compound	symmetry	case	method	remark	result
Ni3Co4Ga	P4/mmm, No. 123	-	BEEF-vdW	doubtful: it includes the strain energy of another functional's geometry	formation energy from the elements -0.03 eV/atom
MoAu5	P2/m	+0.8% biaxial strain in the (001) plane	EAM (force field)	-	atomic volume 17.2 Å^3/atom
Cd3Zn4S5Se2	R3m	-	HSE06	-	computed band gap 1.68 eV
Co4PdSi5	P4/m, No. 83	-	HSE06	-	magnetization M 0.30 Bohr magnetons per atom
NiPt3	P4/mmm, No. 123	-	OFR2	not the ground state	magnetization M 0.43 Bohr magnetons per atom
Sc2ZrNiCu2Ga3	Ima2, No. 46	-	HSE06	-	computed band gap 0.00 eV
Hf2WS2Se4	P3m1, No. 156	-	r²SCAN+D3(BJ)	-	formation energy from the elements -1.09 eV/atom
In5GaAs3Sb3	Pmm2, No. 25	-	PET-OMat-S (machine-learned potential)	without LO-TO splitting	highest optical phonon frequency at Γ 210 cm^-1
Cr3Au	Pm-3n, No. 223	-	BEEF-vdW	without LO-TO splitting	highest optical phonon frequency at Γ 242 cm^-1
SrB2O3F2	P31m	-	LDA	-	bulk modulus B 111 GPa
CdSn2O2I2	C2/m, No. 12	-	DD-r²SCANH	-	computed band gap 2.69 eV
W2MoCo3	Pmm2	+2.4% biaxial strain in the (010) plane, other dimensions held	HISS	-	strain energy 27.90 meV per atom; mean in-plane stress σ_∥ (positive = tensile) 13.49 GPa
BaCoC2O6	R-3m, No. 166	ferromagnetic	AM05	doubtful: the cells may be in different spin or electronic states, so their differences needn't come from the stated change	computed band gap 0.00 eV
Hf3Pd	Pm-3n, No. 223	-	PET-OMat-S (machine-learned potential)	-	shear modulus (VRH average) 29.08 GPa; polycrystalline Young's modulus (Hill) 80.67 GPa; C11 195.2 GPa; C12 80.63 GPa; C44 17.80 GPa; ν_VRH 0.387
LiCuIn2Se2S2	C2, No. 5	-	r²SCAN-L	-	atomic volume 23.7 Å^3/atom
GaAlPSb	P3m1, No. 156	sheared by +1.12% between the [0001] and [11-20] axes	PBEsol	-	strain energy 0.263 meV per atom; tangential stress 0.302 GPa